Calculated properties

1. KB2F7 (space group Pa-3): r2SCAN meta-GGA calculated E_gap 9.47 eV
2. Ni2Mg2H (space group P4/mmm): DFT (PBE) volume 11.9 Å^3/atom